Calculated properties

With r²SCAN on r²SCAN+rVV10 geometries, we obtain for intact adsorbed NH3 on (101)-oriented α-cristobalite SiO2 with a single-silanol surface concentration of 4.9 × 10¹⁴ cm⁻² (θ = 0.61 nm⁻²) an adsorbate-induced VL shift vs. the surface before adsorption of -0.37 eV.

With transition-state theory on ωB97M-V//r²SCAN+rVV10, we obtain for the reaction MoOCl3* + H2 → MoHCl3(OH)* (with further changes of bonds) on amorphous HfO2 slab (OH density 6.7 nm⁻²) after MoOCl4 → MoOCl3(ads) + Cl(ads) (cell footprint 1.19 nm², gas pressure set to 10 Pa) (remark: not checked against measurements; one patch of a glass that a learned potential made; other bonds change too; the precursor's own reaction is doubtful; the product can fall back, so it assumes a further step that takes 1 s; the reference surface relaxed to a lower form; with estimated vibrations) a base-10 logarithm of the per-site net rate in s⁻¹ at 150 °C, assuming no competing reactions of -21.5, a base-10 logarithm of the per-site net rate in s⁻¹ at 250 °C, assuming no competing reactions of -16.9, a base-10 logarithm of the per-site net rate in s⁻¹ at 350 °C, assuming no competing reactions of -13.8 and a base-10 logarithm of the per-site net rate in s⁻¹ at 450 °C, assuming no competing reactions of -11.8.